- α-cristobalite SiO2(101) with OSiMe3 and OH coverages of 2.4 and 2.4 nm⁻², C atom (in C7H6O; bonded to 3 C) of reacted benzaldehyde (turned into C8H9O (with CH3 from the slab, on Si)), coverage 0.61 per nm²: r2SCAN ΔSCF on r2SCAN+rVV10 geometries (remark: not checked against measurements; one of several forms of this termination; other products may be lower) core-level C 1s binding-energy shift (relative to C bonded to 3 C in gaseous benzaldehyde) -1.53 eV, initial-state part of the C 1s shift (relative to C bonded to 3 C in gaseous benzaldehyde) -0.57 eV, final-state (screening) part of the C 1s shift (relative to C bonded to 3 C in gaseous benzaldehyde) -0.96 eV